With transition-state theory on HSE06-D3(BJ)//r2SCAN+rVV10 with a ωB97M-V cluster correction, we obtain for the reaction O-H* + SiH3Cl → O-SiH3* + HCl (first ligand exchange) on amorphous SiO2 with 4.1 OH per nm² (1.45 nm² cell) (remark: r2SCAN+rVV10 missed its lab check on barriers; one patch of a glass that a learned potential made) a log10 surface reaction rate constant (s⁻¹, from the adsorbed state, 300 °C) of 1.4 and a log10 surface reaction rate constant (s⁻¹, from the adsorbed state, 400 °C) of 2.8.